Simulation summary

Within HSE06, a Sn_Ge center in ordered GeSe0.75S0.25 (space group P-1) (chemically ordered alloy, 2i lattice site, coordination shell of 1 S and 2 Se with mean radius 2.53 Å) is found to have a stable dopant charge state q (the only one) of 0.00 e.